Computed values

Within r²SCAN+rVV10, Bi2 Fe1 Mo1 O7 (space group P4₁) is found to have a ρ of 7.87 g/cm³, an energy relative to competing phases of 73 meV/atom and an atomization energy per atom of 4.93 eV per atom.
Within r²SCAN+rVV10, O5 W1 Zr1 (space group P-1) is found to have a ρ of 6.97 g/cm³, an energy relative to competing phases of 37 meV/atom and an atomization energy per atom of 7.01 eV per atom.